First-principles data

## Rh₅Ge₃ (Pbam, No. 55)
PBEsol results
atomic volume: 13.9 Å3/atom

## Al₃CuMg₃Ge₂ (P6̄2m, No. 189)
MS-PBEl results
atomic volume: 17.6 Å3/atom